crystal & space group & method & remark & result \\
\hline
LiIn₂CrF₆ & Fm3̄m, #225 & r2SCAN+U & - & magnetisation 0.25 T \\
LiAcW₂O₈ & P1̄, #2 & DFT (r2SCAN) & - & mean Bader charge (Li) 0.91 e; mean Bader charge (Ac) 2.43 e; mean Bader charge (W) 3.08 e; mean Bader charge (O) -1.19 e \\
Rb2KAu3Bi2 & R-3m & r2SCAN+rVV10 & - & hole mass (in the ab plane) 0.71 m_e; hole mass (along c) 0.34 m_e \\
MgGa₂Sn & P4/mmm, #123 & DFT (r2SCAN) & - & interband ε2 (3 eV) 8.8; interband ε2 (5 eV) 1.9 \\
La2Rh3Cu & R-3m & DFT (r2SCAN) & - & field gradient Vzz (Cu) -5.40 ×10²¹ V/m²; field gradient's asymmetry (Cu) 0.00; quadrupole coupling size (Cu) 28.7 MHz; highest NQR line (Cu) 14.4 MHz \\
Ca₂RhP & Amm2, #38 & DFT (r2SCAN) & - & energy of formation -0.93 eV/atom \\
ScV2Ga4 & I4/mmm & DFT (r2SCAN) & metallic, and in good metals electrons carry most of the heat & electronic thermal conductivity by Wiedemann Franz at 300 K 26 W/(m K); bulk over shear modulus 1.33; longitudinal sound speed 5.84 km/s; transverse sound speed 3.58 km/s; mean sound speed 3.95 km/s; Debye temperature 470 K; minimum lattice thermal conductivity 1.2 W/(m K) \\
SrCaCu2 & R3m & r2SCAN+rVV10 & - & interband ε2 (0.5 eV) 60; interband ε2 (0.75 eV) 41; interband ε2 (1 eV) 21; interband ε2 (1.25 eV) 15; interband ε2 (1.5 eV) 15; interband ε2 (2 eV) 4.9 \\
Zr₂Cu₂In & P4₂/mnm, #136 & DFT (r2SCAN) & - & mean Bader basin volume (Zr) 15.5 Å³; mean Bader basin volume (Cu) 17.3 Å³; mean Bader basin volume (In) 23.5 Å³ \\
RbTlMoBr₆ & P3̄1c, #163 & r2SCAN+U+rVV10 & - & mean Bader charge (Rb) 0.86 e; mean Bader charge (Tl) 0.88 e; mean Bader charge (Mo) 1.58 e; mean Bader charge (Br) -0.55 e \\
GeVSe4 & P2/m & r2SCAN+rVV10 & - & electrons per atom (filled shells, Ge 4s) 1.4; band centre from the Fermi level (filled shells, Ge 4s) -8.77 eV; electrons per atom (filled shells, Ge 4p) 2.2; electrons per atom (filled shells, V 3d) 3.7; band centre from the Fermi level (filled shells, V 3d) -1.96 eV; electrons per atom (filled shells, Se 4p) 4.4 \\
Y₄CuSe₂S & P2/m, #10 & DFT (r2SCAN) & metallic, and in good metals electrons carry most of the heat & bulk over shear modulus 1.93; longitudinal sound speed 4.88 km/s; transverse sound speed 2.71 km/s; mean sound speed 3.01 km/s; Debye temperature 315 K; minimum lattice thermal conductivity 0.70 W/(m K) \\
Cs₂CdMnCl₆ & Fm3̄m, #225 & r2SCAN+U+rVV10 & - & field gradient Vzz (Cs) 0.00 ×10²¹ V/m²; field gradient Vzz (Cd) 0.021 ×10²¹ V/m²; field gradient's asymmetry (Cd) 0.00; field gradient Vzz (Mn) 0.02 ×10²¹ V/m²; field gradient's asymmetry (Mn) 0.00; quadrupole coupling size (Mn) 0.159 MHz \\
Zr₅Co₂Pt & I4/mcm, #140 & DFT (r2SCAN) & - & permittivity at 633 nm (ε1) -4.8; permittivity at 633 nm (ε2) 23 \\
Ba2Ag2CuMgF14 & C2/c & hybrid DFT (HSE06) & - & computed band gap 0.68 eV \\
La₂AgAu₄Ge₃ & P4̄m2, #115 & DFT (r2SCAN) & - & interband ε2 (0.5 eV) 59; interband ε2 (0.75 eV) 38; interband ε2 (1 eV) 29; interband ε2 (1.25 eV) 20; interband ε2 (1.5 eV) 18; interband ε2 (2 eV) 22 \\